Simulation summary

Task: estimate the DFT-HSE06 result for Mg₂CoZn₃ (R-3m, rhombohedral) (+1.2% shear strain between [11-20] and [1-100]).
Answer: calculated band gap 0.00 eV

Task: estimate the GAM result for Ta2MoS4Te2 (P3m1).
Answer: calculated band gap 0.00 eV

Q: What does HSE03 give for FeMg₆Ge₂ (P-62m, hexagonal) (-4.5% biaxial strain in the (11-20) plane)?
A: The calculated band gap is 0.00 eV.

Q: What does DFT-HSE06 give for Si₃NbO₈ (Cmmm, orthorhombic)?
A: The calculated band gap is 0.00 eV.

Task: estimate the PBE0 result for ZrGeO4 (Cmmm).
Answer: calculated band gap 3.62 eV

When C (diamond, Fd-3m) is measured, the band gap is 5.3 eV (0 K).
Q: What does rev-vdW-DF2 give for carbon (C) (I4/mmm, tetragonal)?
A: The calculated band gap is 0.00 eV.

Task: estimate the sX-LDA result for Rb₂CdPbTe₄ (P4/nbm, tetragonal).
Answer: calculated band gap 0.31 eV

In experiments on WSi2 (hexagonal, P6222), the band gap is 0.4 eV (film, resistivity vs temperature).
Q: What does v2-sregTM give for hexagonal WSi2 (P6222) (-1.6% uniaxial strain along [1-100]) (remark: doubtful: the gap is so narrow that the bands may be crossed or inverted)?
A: The calculated band gap is 0.10 eV.

Task: estimate the DFT-HSE06 result for Fe₄TiSi₃ (P4/mmm, tetragonal) (+1% biaxial strain in the (001) plane).
Answer: calculated band gap 1.06 eV

Q: What does DFT (LDA) give for p-chloranil (C₆Cl₄O₂) (-0.75% biaxial strain in the (001) plane)?
A: The calculated band gap is 1.38 eV.

Task: estimate the DFT-PBEsol result for In3AlP3As (Cm) (+2.4% biaxial strain in the (010) plane).
Answer: calculated band gap 0.50 eV

Q: What does DFT-PBEsol give for LaAu3As2 (C2/m)?
A: The calculated band gap is 0.00 eV.